{"formula": "noncentrosymmetric orthorhombic Pca2₁ polymorph of ZrO2", "case": "(111) film, equibiaxial strain +3%, single domain, long axis labelled 1, polarization axis labelled 3 with its sense taken from the fluorite parent", "xc": "DFT-LDA", "remark": "not checked against measurements", "elastic constant C44 [GPa]": 75, "elastic constant C55 [GPa]": 57, "elastic constant C66 [GPa]": 97}
{"formula": "Hf0.5Zr0.5O2:Er (Pca2₁, 6.25% cation-site substitution, 1.56% of O sites vacant for charge balance)", "case": "(001) thin film under 0% epitaxial strain, equal biaxial, one Hf15Zr15Er2O63 SQS supercell, single-domain, Cartesian 1 along the longest lattice vector of the polar cell, 3 along +P with fluorite as the zero of polarization", "xc": "GGA-PBEsol", "remark": "not checked against measurements", "elastic constant C44 [GPa]": 81, "elastic constant C55 [GPa]": 78, "elastic constant C66 [GPa]": 113}
{"formula": "Hf0.25Zr0.75O2:Gd (Pca2₁, 12.5% cation-site substitution, 3.12% of O sites vacant for charge balance)", "case": "mechanically free, single Zr21Hf7Gd4O62 SQS, monodomain, long axis as 1, polarization as 3, sign of P taken from the fluorite reference", "xc": "GGA-PBEsol", "remark": "not checked against measurements; the polar phase is strongly distorted; a more distorted form of the stress-free polar phase is lower; linear only in small strains", "elastic constant C44 [GPa]": 49, "elastic constant C55 [GPa]": 46, "elastic constant C66 [GPa]": 60}
{"formula": "noncentrosymmetric orthorhombic Pca2₁ polymorph of Hf0.75Zr0.25O2", "case": "mechanically free, single Hf24Zr8O64 SQS, monodomain, long axis as 1, polarization as 3, sign of P taken from the fluorite reference", "xc": "GGA-PBEsol", "remark": "not checked against measurements", "elastic constant C44 [GPa]": 89, "elastic constant C55 [GPa]": 91, "elastic constant C66 [GPa]": 131}
{"formula": "polar orthorhombic (Pca21) HfO2 with Y on 6.25% of the cation sites and compensating vacancies on 1.56% of the O sites", "case": "(001) film at -2% biaxial strain, one quasi-random Hf30Y2O63 cell, single domain, axis 1 the long one and 3 along the polarization as counted from fluorite", "xc": "r²SCAN+rVV10", "remark": "not checked against measurements", "elastic constant C44 [GPa]": 96, "elastic constant C55 [GPa]": 97, "elastic constant C66 [GPa]": 142}
{"formula": "HfO2:Gd (Pca2₁, 6.25% cation-site substitution, 1.56% of O sites vacant for charge balance)", "case": "(111) thin film under -2% epitaxial strain, equal biaxial, one Hf30Gd2O63 SQS supercell, single-domain, Cartesian 1 along the longest lattice vector of the polar cell, 3 along +P with fluorite as the zero of polarization", "xc": "DFT-LDA", "remark": "not checked against measurements", "elastic constant C44 [GPa]": 91, "elastic constant C55 [GPa]": 93, "elastic constant C66 [GPa]": 133}
{"formula": "Hf0.5Zr0.5O2:Pb (Pca2₁, 6.25% cation-site substitution, 3.12% of O sites vacant for charge balance)", "case": "mechanically free, single Hf15Zr15Pb2O62 SQS, monodomain, long axis as 1, polarization as 3, sign of P taken from the fluorite reference", "xc": "GGA-PBEsol", "remark": "not checked against measurements", "elastic constant C44 [GPa]": 80, "elastic constant C55 [GPa]": 78, "elastic constant C66 [GPa]": 103}
{"formula": "polar orthorhombic (Pca21) HfO2 with In on 6.25% of the cation sites and Ta on 6.25% of the cation sites", "case": "stress-free, one quasi-random Hf28In2Ta2O64 cell, single domain, axis 1 the long one and 3 along the polarization as counted from fluorite", "xc": "r²SCAN", "remark": "not checked against measurements", "elastic constant C44 [GPa]": 95, "elastic constant C55 [GPa]": 88, "elastic constant C66 [GPa]": 130}
{"formula": "Ti-alloyed polar Pca2₁ HfO2 with Ti on 18.8% of cation sites", "case": "mechanically free, single Hf26Ti6O64 SQS, monodomain, long axis as 1, polarization as 3, sign of P taken from the fluorite reference", "xc": "r²SCAN+rVV10", "remark": "not checked against measurements", "elastic constant C44 [GPa]": 88, "elastic constant C55 [GPa]": 75, "elastic constant C66 [GPa]": 127}
{"formula": "polar orthorhombic (Pca21) Hf0.5Zr0.5O2 with Be on 3.12% of the cation sites and compensating vacancies on 1.56% of the O sites", "case": "stress-free, one quasi-random Zr16Hf15BeO63 cell, single domain, axis 1 the long one and 3 along the polarization as counted from fluorite", "xc": "r²SCAN+rVV10", "remark": "not checked against measurements", "elastic constant C44 [GPa]": 86, "elastic constant C55 [GPa]": 81, "elastic constant C66 [GPa]": 117}
{"formula": "polar orthorhombic (Pca21) Hf0.5Zr0.5O2 with Er on 18.8% of the cation sites and compensating vacancies on 4.69% of the O sites", "case": "stress-free, one quasi-random Hf13Zr13Er6O61 cell, single domain, axis 1 the long one and 3 along the polarization as counted from fluorite", "xc": "HSE", "remark": "not checked against measurements; the polar phase is strongly distorted; a more distorted form of the stress-free polar phase is lower", "elastic constant C44 [GPa]": 70, "elastic constant C55 [GPa]": 60, "elastic constant C66 [GPa]": 85}
{"formula": "o-HfO2 (Pca2₁, polar) with 3.12% of O sites vacant and uncompensated", "case": "epitaxial (111) film, 0% in-plane biaxial strain, Hf32O62 supercell, single domain, 1 = long axis, 3 = direction of P with fluorite as reference", "xc": "DFT-LDA", "remark": "not checked against measurements", "elastic constant C44 [GPa]": 95, "elastic constant C55 [GPa]": 102, "elastic constant C66 [GPa]": 144}
{"formula": "polar orthorhombic (Pca21) Hf0.5Zr0.5O2 with Mg on 3.12% of the cation sites and W on 3.12% of the cation sites", "case": "stress-free, one quasi-random Hf15Zr15MgWO64 cell, single domain, axis 1 the long one and 3 along the polarization as counted from fluorite", "xc": "r²SCAN+rVV10", "remark": "not checked against measurements", "elastic constant C44 [GPa]": 89, "elastic constant C55 [GPa]": 88, "elastic constant C66 [GPa]": 126}
{"formula": "HfO2:Mg (Pca2₁, 3.12% cation-site substitution, 1.56% of O sites vacant for charge balance)", "case": "(001) thin film under -3% epitaxial strain, equal biaxial, one Hf31MgO63 SQS supercell, single-domain, Cartesian 1 along the longest lattice vector of the polar cell, 3 along +P with fluorite as the zero of polarization", "xc": "r²SCAN+rVV10", "remark": "not checked against measurements", "elastic constant C44 [GPa]": 96, "elastic constant C55 [GPa]": 107, "elastic constant C66 [GPa]": 153}
{"formula": "polar orthorhombic (Pca21) HfO2 with Zr on 50% of the cation sites", "case": "stress-free, one quasi-random Hf16Zr16O64 cell, single domain, axis 1 the long one and 3 along the polarization as counted from fluorite", "xc": "DFT-LDA", "remark": "not checked against measurements", "elastic constant C44 [GPa]": 92, "elastic constant C55 [GPa]": 98, "elastic constant C66 [GPa]": 138}
{"formula": "polar orthorhombic (Pca21) HfO2 with Si on 6.25% of the cation sites and Ce on 6.25% of the cation sites", "case": "stress-free, one quasi-random Hf28Si2Ce2O64 cell, single domain, axis 1 the long one and 3 along the polarization as counted from fluorite", "xc": "DFT-LDA", "remark": "not checked against measurements", "elastic constant C44 [GPa]": 80, "elastic constant C55 [GPa]": 62, "elastic constant C66 [GPa]": 108}